{"compound": "baddeleyite (ZrO2)", "system": "F_i–H_i complex, charge -1, spin 1/2, about C1 symmetry, nucleus: Zr with 7 O at 2.11 to 2.30 Å and 1 H at 2.43 Å, with the most spin", "method": "r²SCAN on HSE06 geometries", "remark": "hardly checked against measurements for such a metal; this charge is never the stable one; much of the isotropic part may be the PAW potential's error; the isotropic part is numerically unsure by about 3 MHz; the orbital term is left out, and may be large; the isotropic part lacks core polarization; in a test radical the isotropic part was over 25% off the all-electron value", "isotropic ⁹¹Zr hyperfine coupling a [MHz]": 54.0}
{"compound": "HfZrO4", "space_group": "Pc", "system": "N on O's site next to a vacancy of O, polar orthorhombic phase, Hf and Zr in alternate (001) planes, charge 0, spin 1/2, on the O site with 1 Hf and 2 Zr at a mean 2.11 Å and the O site with 2 Hf and 2 Zr at a mean 2.19 Å, about C1 symmetry, nucleus: Zr with 6 O at 2.10 to 2.22 Å, with the most spin", "method": "HSE06 hybrid DFT", "remark": "the isotropic part is numerically unsure by about 3 MHz; the isotropic part lacks core polarization", "isotropic ⁹¹Zr hyperfine coupling a [MHz]": -142}